Computed values

Compound & Space group & Theory & Result \\
\hline
monoclinic ScCu$_{2}$Au$_{8}$ & C2/m, no. 12 & r2SCAN & N_3d(E$_{F}$) of Sc in states/(eV·Sc atom) 0.63; N_3d(E$_{F}$) of Cu in states/(eV·Cu atom) 0.099; N_5d(E$_{F}$) of Au in states/(eV·Au atom) 0.066 \\
tetragonal MgCu$_{2}$Zn & P4/mmm, no. 123 & r2SCAN & N_3d(E$_{F}$) of Cu in states/(eV·Cu atom) 0.060; N_3d(E$_{F}$) of Zn in states/(eV·Zn atom) 0.006 \\